First-principles data

When VPd$_2$(1 0 0) [Immm, no. 71] (4.0 Å film) is calculated with DFT (PBEsol), the surface energy σ is 2.33 J/m2.
When InAl$_2$AsSb$_2$ [Imm2, no. 44] is calculated with HISS+SOC, the calculated E$_g$^dir is 1.640 eV.
We ran optB86b-vdW on the (110) surface of Mg2SeTe [I-42d] (13.1 Å film) and found that its E$_{vac}$ − E$_{CBM}$ is 3.56 eV.
When Hg$_\text{Ag}$ in chalcopyrite AgGaSe$_2$ [I$\bar{4}$2d, no. 122] (1 in 10) is calculated with HSE06 hybrid DFT (remark: doubtful), the energy of substitution is 1.27 eV.
When Sb$_2$Se$_3$(0 1 0) [P2$_1$/m, no. 11] (8.0 Å film) is calculated with HISS, the calculated VBM–CBM gap is 2.05 eV. Experiment gives bulk Sb2Se3 (orthorhombic, Pnma) a band gap of 1.2 eV (0 K, approximate).
When the (100) surface of TaCo4Al3 [I4/mmm] (8.2 Å film) is calculated with r2SCAN meta-GGA, the total magnetic moment per atom is 0.35 μB per atom.
We ran r2SCAN meta-GGA on SrCa$_2$Cr$_3$Ni$_3$P$_6$ [F222, no. 22] and found that its cell volume per atom is 16.4 Å3/atom.
When H$_\text{i}^{0}$ in WAl$_3$ [C2/m, no. 12] (32-atom cell, W-rich) is calculated with PET-OMAD-S (machine-learned potential), the defect formation enthalpy ΔH$_f$ is 0.15 eV.
When LaSO(1 1 0) [Cmce, no. 64] (5.4 Å film) is calculated with PBEsol+D3(BJ), the E$_{vac}$ − E$_{CBM}$ is 1.70 eV.
When Tl2PdCl3Br [Amm2] is calculated with HSE06 hybrid DFT, the calculated E$_{gap}$ (HOMO-LUMO) is 2.255 eV.
When KPF$_6$(11$\bar{2}$0) [R$\bar{3}$, no. 148] (14.6 Å film) is calculated with PET-MAD-S 1.6 (machine-learned potential), the surface energy σ is 0.13 J/m2.
We ran r2SCAN meta-GGA on Sn substituting for Bi in a sheet of Bi2In2Sb2Te9 (1 in 4) (remark: doubtful: it includes the strain energy of another functional's geometry) and found that its energy of substitution is 0.24 eV.
We ran HSE06 hybrid DFT on Sc$_3$Ga$_2$N$_5$(0 0 1) [Immm, no. 71] (7.7 Å film) and found that its calculated E$_g$^dir is 0.913 eV.
We ran DFT-LDA on SrMg$_2$F$_6$(11$\bar{2}$0) [P$\bar{3}$1m, no. 162] (7.9 Å film) and found that its surface energy σ is 0.93 J/m2.
We ran DFT (PBEsol) on Va$_\text{O}^{0}$ (site 5 of 5) in magnetoplumbite-type SrFe$_{12}$O$_{19}$ (64-atom cell) and found that its density of states within about 0.4 eV of the Fermi energy is 0.755 states/eV per atom, its spin polarisation near the Fermi level is -72.41 %, its total spin moment per cell is 49.95 Bohr magnetons and its highest spin moment of any atom is 3.227 Bohr magnetons.
When Sc$_4$As$_2$SeS [P2/m, no. 10] is calculated with DFT-LDA, the density of states within about 0.4 eV of the Fermi energy is 0.406 states/eV per atom.
We ran r2SCAN meta-GGA on H$_\text{O}$ in t-LaVO$_4$ (12.5% H) and found that its total spin moment per cell is 1 Bohr magnetons and its highest spin moment of any atom is 0.725 Bohr magnetons.
When a neutral Ca vacancy in Ca2NiAgC [P4/mmm] (30-atom cell, from the pure elements) is calculated with optPBE-vdW (remark: doubtful: it includes the strain energy of another functional's geometry), the defect formation enthalpy ΔH$_f$ is 2.97 eV.
We ran SevenNet-0 (machine-learned potential) on Ca4In2O [I41/amd] (remark: doubtful: it relaxed to a cell whose proportions differ from the given one's by over 8%) and found that its bulk elastic modulus is 42 GPa.
When Va$_\text{O}^{0}$ in Hg$_2$Zn$_2$OF$_6$ [Fd$\bar{3}$m, no. 227] (44-atom cell) is calculated with r2SCAN meta-GGA, the average outward displacement of the defect's nearest neighbors is -0.196 Å and the largest atomic shift in the host crystal is 1.268 Å.
We ran PET-OMAD-S (machine-learned potential) on KIrSe$_2$ [R$\bar{3}$m, no. 166] and found that its second-order elastic constant C$_{44}$ is 28.18 GPa, its Poisson's ratio (Voigt–Reuss–Hill average) is 0.276, its polycrystalline P-wave velocity is 3.795 km/s, its transverse acoustic velocity v$_T$ in polycrystalline form is 2.111 km/s and its Debye temperature Θ$_D$ from the average sound velocity is 249.1 K.
We ran SevenNet-0 (machine-learned potential) on Mg$_3$PdAu$_5$Zn$_3$ [Imm2, no. 44] (remark: doubtful: it relaxed to a cell whose proportions differ from the given one's by over 8%) and found that its Debye temperature Θ$_D$ from the average sound velocity is 102.7 K.
When Sn substituting for Cr in L12 CrPt3 [Pm-3m] (1 in 8) is calculated with SevenNet-0 (machine-learned potential), the energy of substitution is -0.31 eV.
When Y$_\text{Sn}$ in Au$_5$Sn [R32, no. 155] (1 in 4) is calculated with DFT (PBEsol), the density of states within about 0.4 eV of the Fermi energy is 0.305 states/eV per atom.